In2Ga3N2As3 in Imm2 | HSEsol | volume 19 Å³/atom
MgHg3RhNi in C2/m | GGA-PBEsol | calculated band gap 0.0 eV
GeRu2O6 in P-31m | WC | density of states within about 0.2 eV of the Fermi level 0.636 states/eV per atom | spin polarisation near the Fermi level 25.59 % | largest spin moment on one atom 0.525 μB
NbNiGe in I4/mmm | r²SCAN | density of states within about 0.2 eV of the Fermi level 0.690 states/eV per atom | Drude plasma energy (mean over directions) 3.048 eV | Drude plasma energy (in the basal plane) 2.673 eV | Drude plasma energy (along c) 3.684 eV | resistivity times mean free path, ρλ (mean over directions) 16.08 10⁻¹⁶ Ω m² | resistivity times mean free path, ρλ (in the basal plane) 20.26 10⁻¹⁶ Ω m²
thortveitite-type Sc2Ge2O7, (100) in-plane biaxial strain of -3% | optB88-vdW | volume 12 Å³/atom
PtSn2S3Se3 in P3m1 | SCAN+rVV10 | hole mass (harmonic mean over directions) 1.222 m_e
Na2Ca2PAs in P4mm | DFT-LDA | volume 27 Å³/atom
Mg3BN3 in P4/mmm | HSE | calculated band gap 1.3 eV
SrCo2As2 in I4/mmm | WC | density of states within about 0.2 eV of the Fermi level 0.628 states/eV per atom | spin polarisation near the Fermi level 19.60 % | largest spin moment on one atom 0.534 μB
MgPd2Cd in Fm-3m, fixed MgPd2Cu cell | HSE03 | calculated band gap 0.0 eV
AlGa2P3Ge3S3 in P31m | PET-OMat-S+D3(BJ) (machine-learned potential) | bulk modulus 39 GPa
AgCoSe2 in I-42d | BEEF-vdW | volume 24 Å³/atom
CsRbK2Au2Sb2 in Pm | GGA-PBEsol (remark: doubtful) | mean electronic relative permittivity 7.699 | long-wavelength refractive index (mean over directions) 2.775
CsSrAs in P4/nmm | GGA-PBEsol (remark: without LO-TO splitting) | highest zone-center phonon 154 cm-1
ZrGeO4 in Cmmm | HSE | lattice constant a 6.505 Å | lattice constant b 6.664 Å | lattice constant c 3.059 Å | density 5.706 g/cm³ | mean distance to the nearest neighbour 1.933 Å | shortest distance from Ge to its first shell of neighbours 1.877 Å
In3GaSbAs3 in Amm2 | GGA-PBEsol | lowest optical phonon at the zone centre (negative if imaginary) 39.83 cm⁻¹